## anatase TiO2 in I41/amd, F on O's site next to a vacancy of Ti, charge -3, atom: F with 2 Ti at 1.96 to 1.97 Å, part of the defect
PBEsol ΔSCF on r2SCAN geometries results
remark: such values missed their lab check, which had only other elements
F 1s core-level binding energy shift relative to substitutional F on the O site in charge state +1: -0.86 eV

## Si DB backed by three N atoms near the interface of Si3N4 with the polar faces of Al0.25Ga0.75N, 5.1 Å into the amorphous Si3N4 from interface 2, the N face, (000-1), of Al0.25Ga0.75N against Si3N4, total charge 0, reaction: Si• + HF → Si-F + H
r2SCAN+rVV10 results
remark: one path at one site in one model; a higher saddle may be missing; more than one step, with one saddle converged; not checked against measurements
saddle-point energy relative to the neutral dangling bond and HF at infinite separation: -0.31 eV

## one Rh atom on free-standing monolayer h-BN with a 21.8° tilt boundary of pentagons and heptagons, with N-N bonds, where it lands from above, in a periodic sheet of 96 atoms
HSE06+rVV10 on r2SCAN+rVV10 geometries results
remark: the cell has a second, opposite boundary
top filled electronic level, measured from the vacuum level on the side where the atom sits: -4.67 eV
absolute LUMO level on the vacuum scale, atom side: -2.35 eV

## LiSr2Ge3 in Pnnm, r2SCAN structure, axes c < a < b
PBEsol + Boltzmann transport with a constant mean free path results
remark: not checked against measurements
Δρ_⊥/ρ_0 (orbital, averaged over three axes, Bλ = 100 T·nm): 1.4 %
Δρ_⊥/ρ_0 (orbital, averaged over three axes, Bλ = 1000 T·nm): 73 %
orbital Δρ_∥/ρ_0 averaged over three axes at Bℓ = 100 T·nm: 0.81 %
orbital Δρ_∥/ρ_0 averaged over three axes at Bℓ = 1000 T·nm: 22 %

## gaseous Ta(SiH2I)I4
ωB97X-D3(BJ) results
dipole moment: 1.29 D

## polar orthorhombic (Pca21) HfO2 with Ca on 3.12% of the cation sites and compensating vacancies on 1.56% of the O sites, (001) film at -2% biaxial strain, one quasi-random Hf31CaO63 cell, uniform polarization reversal through the tetragonal structure
HSE06 on r2SCAN+rVV10 geometries results
calculated band gap (at the transition state): 5.70 eV

## loss of one I atom from adsorbed BHI2 to the Mo(321) surface, leaving BHI* and I*
rev-vdW-DF2 results
remark: this method missed its lab check; no saddle, as the path falls straight to the products; further bonds break past the saddle
forward barrier on the proposed reaction coordinate, measured from the adsorbed reactant: 0.01 eV
energy of the highest point on the proposed path relative to the gas-phase reactant: -1.39 eV

## gallium oxide in R-3c, slip by 1/3[01-1-1] on (01-12), between atomic planes 1.43 Å apart
r2SCAN results
remark: not checked against measurements
unstable SFE with out-of-plane relaxation only: 3548 mJ/m²
position of the unstable stacking fault as a fraction of the slip vector (normal relaxation only): 0.53
peak restoring shear stress from the GSFE curve, normal-only relaxation: 37.60 GPa

## In-Ga-Zn oxide (amorphous, 1:1:4 metal atomic ratio), Zn atom (bonded to 4 O; 2.85 Å from the defect) at an O vacancy holding one H (charge +1; as H on metal; the missing O was bonded to 1 Ga and 2 Zn; nearest metals Ga at 1.7 Å, Zn at 1.9 Å, Zn at 2.9 Å, Ga at 3.4 Å and Zn at 3.4 Å)
r2SCAN results
remark: such values missed their lab check; a learned potential made the glass; the sign means little, as η is near 1
zinc-67 quadrupolar coupling C_Q: 38.1 MHz
asymmetry η_Q of the quadrupole coupling tensor: 0.92

## electron-impact cracking of ReO3Cl gas to ReO2Cl⁺ + O + 2e⁻
CCSD(T)//ωB97X-D3(BJ) results
remark: not checked against measurements; some of this molecule's thresholds have a large triples correction
thermodynamic energy threshold E_thr at 0 K: 15.70 eV

## Ge(100)-(2×1), with one SH and one H on each dimer, and every SH on the same side of the row, recoil ejection of SH from the surface, kick along the outward normal to the group SH as a whole, which has 1 S-Ge bond to the surface and whose S lies 0.23 Å below the highest atom, 1.28 nm² cell at 0 K, one trajectory after a recoil of 3.325 eV
r2SCAN molecular dynamics results
SH height at 13.09 fs relative to its initial position: 0.550 angstrom
SH height at 26.08 fs relative to its initial position: 1.01 angstrom
SH height at 45.88 fs relative to its initial position: 1.54 angstrom
SH height at 70.08 fs relative to its initial position: 2.03 angstrom
SH height at 103.08 fs relative to its initial position: 2.52 angstrom

## nitrogen substituting for oxygen in amorphous indium gallium zinc oxide (In:Ga:Zn = 3:2:1), at an O site originally bonded to Ga at 1.87 Å, Zn at 2.04 Å, Zn at 2.09 Å, In at 2.10 Å
DD-PBE0 results
remark: a learned potential made the glass; not checked against measurements, and a related check on crystals missed; a single hole may be bound too weakly; one site in one model; includes a lasting rearrangement of the glass
(+/0) donor level below the conduction band: 1.43 eV
(+/0) donor level above the valence band: 1.96 eV

## the gas-phase dissociative electron attachment e⁻ + ZrCl2(NH2) → ZrCl2⁻ + NH2
ωB97M-V//ωB97X-D3(BJ) results
remark: not checked against measurements
thermodynamic energy threshold E_thr at 0 K: 3.00 eV

## amorphous Si3N4 with 4.3 NH2 and 4.3 NH per nm², carrying the product of N-H* + Mo(NtBu)2(NMe2)2 → N-Mo(NtBu)2(NMe2)* + HNMe2, H2 adsorbed, 2.33 nm² cell
HSE06-D3(BJ)//r2SCAN+rVV10 results
remark: not checked against measurements; one patch of a glass that a learned potential made; the slab has a lower form
energy change on adsorption of the intact molecule (negative if bound): -0.11 eV

## Si(001)-(2×1) surface terminated with hydrogen except at the reaction site, band of the Si-Si stretch of SiH2 bonded to Cl and Si (mixed with the motion of the slab's own bonds; one mode per cell) at the reacting site after the step SiH2Cl2(g) → SiH2Cl* + Cl* (at the two atoms of one dimer (bare Si and bare Si)), 2.4 nm² cell
r2SCAN+rVV10 results
remark: the product may have lower forms
mean bond length ⟨r⟩ of the stretching bonds: 2.332 angstrom
Cartesian interatomic force constant along the bond: 9.3 eV/Å²
fraction of the band's vibrational character from the assigned motion: 51 %

## reduced-density amorphous InGaZnO4 (ρ = 4.75 g cm⁻³), O atom (bonded to 1 In, 1 Ga and 1 Zn; 3.59 Å from the defect) at an O vacancy holding one H (charge -1; as H on metal; the missing O was bonded to 3 In; nearest metals In at 2.0 Å, In at 2.6 Å, In at 2.9 Å, Zn at 3.1 Å and In at 3.6 Å)
LAK on r2SCAN geometries results
remark: such values missed their lab check; a learned potential made the glass; metals trap two of the electrons, and in HSE06 such forms are almost never as stable as charge +1; the sign means little, as η is near 1
oxygen-17 quadrupolar coupling C_Q: 5.22 MHz